DD-r²SCANH gives Se substituting for S (site 2 of 2) in Al2 Br1 Cl1 S2 (space group Cm, #8) (1/12 substitution) a calculated max. energy gap near E_F of 5.780 eV and a calculated gap between the highest occupied and lowest unoccupied levels of 5.780 eV.
DFT-r2SCAN gives a neutral Al interstitial in LiAlSi2O6 (space group C222) (40-atom cell) a calculated max. energy gap near E_F of 2.696 eV and a calculated gap between the highest occupied and lowest unoccupied levels of 1.158 eV.
HISS gives a neutral Se vacancy (site 2 of 4) in Ga3AlSe4 (space group P63mc) (48-atom cell) a calculated max. energy gap near E_F of 1.264 eV and a calculated gap between the highest occupied and lowest unoccupied levels of 1.264 eV.
DFT-HSE06 predicts that a neutral H interstitial in Cd1 In4 O8 Zn1 (space group R3m, #160) (28-atom simulation cell) has a calculated max. energy gap near E_F of 1.712 eV and a calculated gap between the highest occupied and lowest unoccupied levels of 0.000 eV.